MACE-MPA-0 (machine-learned potential) gives ReB4 in Immm a formation enthalpy of -0.08 eV atom⁻¹.
PET-OMat-S (machine-learned potential) gives hexagonal molybdenum disilicide (biaxial ε_∥ = +1%, (0001) plane) a lowest Γ-point phonon frequency excluding acoustic modes (imaginary reported as negative) of 176.9 1/cm.
PBEsol gives AlLuSc2O6 in No. 187 (remark: without LO-TO splitting) a highest optical phonon frequency at Γ of 795 1/cm.
rigid-ion Morse (force field) predicts that ZnMg2O3 in No. 139 (ε_[100] = +1.6%, uniaxial) has an elastic strain energy of 1.926 meV per atom and a uniaxial tensile stress (negative in compression) of 4.052 GPa.
PBE predicts that ReRb2F6 in No. 164 has a formation enthalpy of -2.50 eV atom⁻¹.
r2SCAN predicts that ZnNa2O2 in No. 72 has a conduction-band effective mass of 0.32 m_0.
PBE predicts that Cu2Te in Imm2 has an energy relative to the Fm-3m phase of 6.94 meV per atom.
PET-OMat-S (machine-learned potential) predicts that Al3NAsSb in No. 156 has a lowest Γ-point phonon frequency excluding acoustic modes (imaginary reported as negative) of 47.46 1/cm.
PBE+U predicts that GaTlSe2 in R-3m has a theoretical band gap of 0.00 eV. In experiments on GaTlSe2 (monoclinic, C2/c), the band gap is 1.95 eV (indirect).
AM05 gives AlScGa4In2Se12 in No. 1 a conduction-band effective mass of 0.18 m_0.
CHGNet 0.3.0 (machine-learned potential) predicts that W3O8 in No. 65 ((001)-plane biaxial strain: +1.5%, cell clamped out of plane) has an elastic strain energy of 9.546 meV per atom and a half-trace of the in-plane stress tensor (compression negative) of 8.196 GPa.
PBEsol gives TaZr2TiSe8 in No. 12 (biaxial ε_∥ = -0.75%, (100) plane) (remark: doubtful: the average over energy may be far from the value at the Fermi level itself, and can even change the other way) a density of states within about 0.4 eV of the Fermi energy of 0.359 states/eV per atom.
PET-OMAD-S (machine-learned potential) predicts that LiAsSe2 in No. 12 has a modulus of rigidity (Hill average) of 16.60 GPa, a Hill-averaged Young's modulus of 41.62 GPa, an energy relative to the Cc phase of 4.58 meV per atom, a ν_VRH of 0.254, an aggregate compressional wave velocity V_P of 3.235 km/s and a polycrystalline shear wave velocity of 1.858 km/s.
PBEsol predicts that B3AlP4 in No. 115 has a volume per atom of 13.5 Å^3/atom.
MACE-MPA-0 (machine-learned potential) predicts that BaMnPb2 in I4/mmm has a volume per atom of 33.7 Å^3/atom.
PBEsol gives Fe2BiTiO6 in No. 146 (biaxial ε_∥ = +3%, (0001) plane) a cell length a of 5.428 Å, a unit-cell parameter c of 13.53 Å, a mass per unit volume of 6.704 g cm⁻³, a mean NN distance of 2.008 Å, a minimum first-shell coordination distance d_min of Bi of 2.302 Å and a longest Bi–X distance (X = first-shell neighbor) of 2.460 Å.